GaInAlPSb2 (C222_1), (110) surface plane, thickness t = 5.7 Å; PBE0@PBE; E_vac − E_CBM: 3.28 eV
CdPb2S2Se (P3m1), neutral S-site vacancy (next to 6 Pb), 24-atom simulation cell; PBEsol; mean radial shift ⟨Δr⟩ of the defect's first neighbours (negative if inward): -0.086 angstrom; maximum host-atom displacement Δr_max: 0.095 angstrom
CuCo4 (Immm), (001) surface plane, thickness t = 12.2 Å; MEAM (force field); surface energy σ: 2.02 J m⁻²
FeLi3F6 (P-31m), neutral F-site vacancy, 30-atom simulation cell; WC; cell spin magnetic moment: 14 μ_B; maximum site-projected spin moment: 3.994 μ_B
SnTiS4 (Imma), (110) surface plane, thickness t = 10.2 Å; PET-OMat-S (machine-learned potential); surface energy σ: 0.25 J m⁻²
ordered MgFeClI2.5Br0.5, two-dimensional structure; PBEsol; net magnetic moment μ: 0.67 μB/atom
Al2GaAs2P (Cm); GFN1-xTB (tight binding); bulk modulus B0: 65 GPa
TiSi, (010) thin film, about 8 Å thick, with tantalum in place of the outermost titanium; PBE; mean density of states in a window of roughly ±0.2 eV centred on EF: 0.664 states/eV per atom